First-principles data

* hexagonal DyInO3, elements: metals: HSE06 formation energy of the most stable exchange antisite pair 1.10 eV
* orthorhombic InAl2N3 (Cmc21), elements: metals: HSE06 formation energy of the most stable exchange antisite pair 0.88 eV